O vacancy near the interface of Hf$_{0.5}$Zr$_{0.5}$O$_{2}$/SiO$_{2}$ on the Si(001) substrate, 2.7 Å into the amorphous Hf0.5Zr0.5O2 from interface 2, the first interface of SiO2 with Hf0.5Zr0.5O2, at a site bonded to 1 Hf + 2 Zr
functional: hybrid DFT (HSE06)
remark: one site in one model; this method missed its lab check
91Zr isotropic hyperfine interaction at the main spin-bearing atom, charge state +1: -117.0 MHz